Computed values

formula	system	theory	remark	σ_peak (O K-edge absorption, 1st of 4 peaks) [Mb]	σ_abs at O K-edge peak 2 of 4 [Mb]	O K-edge absorption cross section at the 3rd of 4 peaks [Mb]	photoabsorption cross-section σ at O K-edge peak 4 of 4 [Mb]
amorphous-phase InGaZnO₄	O atom (neighbours Ga at 1.81 Å (which has 4 O), Zn at 1.96 Å (4 O), In at 2.00 Å (4 O); 2.56 Å from the defect) at an O vacancy (charge +2; the missing O was bonded to 2 In and 1 Zn; nearest metals In at 2.0 Å, In at 2.1 Å, Zn at 2.8 Å, Zn at 3.5 Å and Ga at 3.6 Å), 1 eV smearing, energy calibration from the experimental ZnO peak position	r2SCAN with half a core hole	not checked against measurements; a learned potential made the glass; includes a lasting rearrangement of the glass	0.42	1.04	0.95	0.48